tetragonal Ag2PdH2 [I4/mmm, No. 139]
functional: rSCAN
DOS near EF (about ±0.2 eV): 0.160 states/eV per atom

rhombohedral Bi2FeAlO6 [R3, No. 146]
functional: DFT-r2SCAN
remark: not the ground state
max. atomic spin moment ms: 4.095 Bohr magnetons

hexagonal MoVS4 [P-6m2, No. 187], under uniaxial strain of +1% in the [1-100] direction
functional: PBE+D3(BJ)
volume: 17.0 A^3/atom

trigonal Mo2ZrN3 [P-3m1, No. 164]
functional: DFT-PBEsol
calculated Eg: 0.00 eV

tetragonal CsAuCl3 perovskite
functional: DFT-PBEsol
calculated Eg: 0.55 eV

monoclinic SnPbO2 [Cm, No. 8]
functional: rVV10
ΔHf: -1.27 eV atom⁻¹

PbSi2S [Cm], at 1.5 GPa
functional: rev-vdW-DF2
lattice parameter a: 15.96 Å
unit cell dimension b: 3.253 Å
c: 11.34 Å
density ρ: 5.634 g/cm³
mean NN distance: 2.416 Å

monoclinic NaLiVO2 [Cm, No. 8]
functional: DFT-PBE
net magnetization: 0.00 μB per atom

rhombohedral ordered Ga0.5Al0.5P [R3m, No. 160]
functional: DFT-PBE
volume: 20.9 A^3/atom

TaMo [Pm-3m]
functional: SevenNet-0 (machine-learned potential)
ΔHf: -0.30 eV atom⁻¹

hexagonal GST147, under uniaxial strain of -1% in the [0001] direction
functional: DFT (LDA)
volume: 29.8 A^3/atom

tetragonal Ti2N2O [I4/mmm, No. 139]
functional: DFT-PBEsol
remark: without LO-TO splitting
highest optical phonon frequency at Γ: 773 cm⁻¹